Calculated properties

Calculations on tetragonal BST 50/50 (space group P4/mmm) (+1% uniaxial strain parallel to [001]) with r2SCAN+D3(BJ) (remark: doubtful) yield a hole mass (harmonic mean over directions) of 1.183 m_e.
With PBE+D3(BJ), we obtain for trigonal In3GaTe2S2 (space group P3m1) ((0001)-plane biaxial strain: -0.75%) a hole mass (harmonic mean over directions) of 0.467 m_e, an energy relative to the unstrained cell of 0.866 meV/atom and a mean in-plane stress, positive in tension of -0.595 GPa.
Calculations on HfGe2TiO8 (space group C2/m) with PBEsol yield a hole mass (harmonic mean over directions) of 1.746 m_e.
With mBJ, we obtain for LuScO3 (space group R3m) (on the lattice of InScO3) a hole mass (harmonic mean over directions) of 1.103 m_e.
Calculations on tetragonal Rb3Na2Br5 (space group I4/mmm) with r2SCAN+D3(BJ) yield a hole mass (harmonic mean over directions) of 1.648 m_e.
Calculations on hexagonal Y2ScAlO6 (space group P-6m2) with PBEsol yield a hole mass (harmonic mean over directions) of 1.397 m_e, a shear modulus (Hill average) of 76.71 GPa, a Young's modulus (Hill average) of 200.2 GPa, an elastic constant C11 of 259.6 GPa and an elastic constant C12 of 131.9 GPa.
With r2SCAN, we obtain for orthorhombic HfSnZr2O6Se2 (space group Fmm2) a hole mass (harmonic mean over directions) of 0.761 m_e.
Calculations on orthorhombic ZnAl2S2Se2 (space group Cmm2) with PBE (remark: doubtful) yield a hole mass (harmonic mean over directions) of 0.690 m_e.
Calculations on cubic BaTiO3 (space group Pm-3m) (-2.4% biaxial strain in the (001) plane, other dimensions held) with PBEsol (remark: doubtful) yield a hole mass (harmonic mean over directions) of 1.122 m_e.
With PBEsol, we obtain for beta-CrPO4 (space group Cmcm) (+3% biaxial strain in the (001) plane) (remark: not the ground state) a hole mass (harmonic mean over directions) of 2.081 m_e, a largest spin moment on one atom of 2.800 μB, an energy relative to the unstrained cell of 15.96 meV/atom and a mean in-plane stress, positive in tension of 8.552 GPa. As measured, unstrained CrPO4 (β, CrVO4 type, Cmcm) has an ordered moment of 2.5 μB (for Cr, neutron diffraction).
With r2SCAN, we obtain for a nanosheet of Sb2SeTe2 a hole mass (harmonic mean over directions) of 0.230 m_e.
Calculations on LaScB2O6 (space group R-3) (+0.75% uniaxial strain along [11-20]) with vdW-DF-C09 (remark: doubtful) yield a hole mass (harmonic mean over directions) of 1.792 m_e.
Calculations on monoclinic W4SeS7 (space group Cm) ((100)-plane biaxial strain: -1.2%) with PBE yield a hole mass (harmonic mean over directions) of 0.697 m_e.
With mBJ, we obtain for monoclinic In2GaAl2Sb5 (space group Cm) a hole mass (harmonic mean over directions) of 0.132 m_e.
With PBE, we obtain for tetragonal Sr2MnO4 (space group I4/mmm) a hole mass (harmonic mean over directions) of 2.051 m_e and a largest spin moment on one atom of 2.589 μB. As measured, it has an ordered moment of 2.42 μB (K2NiF4 type, for Mn, along c, neutron diffraction).
With PBE+D3(BJ), we obtain for InGa5N6 (space group Cm) (+1% uniaxial strain along [100]) a hole mass (harmonic mean over directions) of 0.382 m_e.
With BLYP, we obtain for GeSiO4 (space group P-3m1) a hole mass (harmonic mean over directions) of 1.880 m_e.
With r2SCAN, we obtain for Ba3HfTi2O9 (space group Pmm2) (+0.8% biaxial strain in the (001) plane) (remark: doubtful) a hole mass (harmonic mean over directions) of 1.296 m_e.
Calculations on monoclinic CdZnBr4 (space group P2/m) with LDA (remark: doubtful) yield a hole mass (harmonic mean over directions) of 1.169 m_e.
Calculations on anhydrite II (anhydrous calcium sulfate) ((001)-plane biaxial strain: -0.8%) with AM05 yield a hole mass (harmonic mean over directions) of 3.438 m_e.
Calculations on orthorhombic potassium aurate(III) (space group Cmcm) with PBE+D3 (remark: doubtful) yield a hole mass (harmonic mean over directions) of 2.363 m_e.
With AM05, we obtain for ZrSiO4 (space group P2) (remark: doubtful) a hole mass (harmonic mean over directions) of 2.232 m_e.
With PBE, we obtain for monoclinic GaAlO3 (space group Cm) ((001)-plane biaxial strain: -4.5%) (remark: doubtful) a hole mass (harmonic mean over directions) of 2.521 m_e.
Calculations on tetragonal HfTiSi2O8 (space group I-4m2) ((001)-plane biaxial strain: +2.4%) with PBEsol yield a hole mass (harmonic mean over directions) of 2.133 m_e.